Simulation summary

formula & symmetry & case & theory & result \\
\hline
Y$_{3}$TaO$_{7}$ & Cmcm & under biaxial strain of -1% in the (010) plane & GLLB-SC & calculated band gap 5.9 eV \\
Ag2MgSiO4 & I-4 & at 6 GPa & TASK & electron effective mass m* 0.43 m_e \\